First-principles data

ZrTi$_2$N$_3$ [R32, no. 155]; r²SCAN; mass density: 6.111 g/cc; average nearest-neighbour interatomic distance: 2.152 angstrom; lattice constant a: 5.232 angstrom; lattice parameter c: 15.74 angstrom; mean distance between the titanium site and the 6 closest atoms: 2.161 angstrom
MoP [P$\bar{6}$m2, no. 187], under biaxial strain of -1% in the (11$\bar{2}$0) plane; HISS; mean density of states in a window of roughly ±0.2 eV centred on E$_F$: 0.270 states/eV per atom; ⟨v$_F$⟩: 8.286 10⁵ m/s; E$_{strained}$ − E$_{unstrained}$: 5.061 meV per atom; average in-plane stress (σ$_{xx}$ + σ$_{yy}$)/2 (tensile > 0): -5.892 GPa
Ba$_3$Ta$_2$O$_8$ [R$\bar{3}$m, no. 166]; HSE; computed lowest direct bandgap: 6.098 eV
AlGaS$_2$Te [Cc, no. 9]; RS-DDH+SOC; computed bandgap energy: 3.18 eV
MgMoSe$_4$ [P2/c, no. 13]; r²SCAN; lowest Γ-point phonon frequency excluding acoustic modes (imaginary reported as negative): 30.75 cm^-1
ordered Al$_{0.75}$Ga$_{0.25}$P$_{0.5}$As$_{0.5}$ [Pmm2, no. 25]; SCAN (remark: doubtful: it includes the strain energy of another functional's geometry); formation enthalpy: -0.61 eV atom⁻¹
ScTi$_4$Cu [P4/mmm, no. 123]; MS0; formation enthalpy: -0.02 eV atom⁻¹
Pd$_6$AgAu$_3$Sn$_2$ [Cm, no. 8]; r²SCAN; volume per atom: 16.6 Å3/atom
BaSrRu4Ge2AsP [Amm2]; SCAN+rVV10; mean density of states in a window of roughly ±0.4 eV centred on E$_F$: 0.433 states/eV per atom
ordered Sc$_{0.75}$Al$_{0.25}$N [Cmmm, no. 65], under biaxial strain of -0.5% in the (001) plane; HSE; computed bandgap energy: 1.28 eV
MgYZn2In [F222]; rMS-RPBEl; mean density of states in a window of roughly ±0.4 eV centred on E$_F$: 0.461 states/eV per atom
SrO$_4$Br$_2$ [Ccce, no. 68]; HSE06+D3; lowest Γ-point phonon frequency excluding acoustic modes (imaginary reported as negative): 73.98 cm^-1
BiSbSeTe$_2$ [P2/m, no. 10]; PET-OMAD-S+D3(BJ) (machine-learned potential); volume per atom: 28.9 Å3/atom
ordered TiSi$_{0.5}$Sn$_{0.5}$ [I$\bar{4}$m2, no. 119]; GGA-PBEsol; Θ$_D$ (elastic): 439.4 K
ordered CuGe$_2$Sb$_{0.5}$As$_{2.5}$ [Cm, no. 8]; r²SCAN; mean nearest-neighbour (NN) distance of arsenic for a coordination number of 4: 2.447 angstrom; mean nearest-neighbour (NN) distance of antimony for a coordination number of 4: 2.552 angstrom
ordered Y$_2$Hf$_{0.5}$Zr$_{0.5}$N$_3$ [C2/m, no. 12], under biaxial strain of -3.6% in the (001) plane; r2SCAN+SOC; mean density of states in a window of roughly ±0.4 eV centred on E$_F$: 0.181 states/eV per atom; E$_{strained}$ − E$_{unstrained}$: 51.66 meV per atom; average in-plane stress (σ$_{xx}$ + σ$_{yy}$)/2 (tensile > 0): -17.90 GPa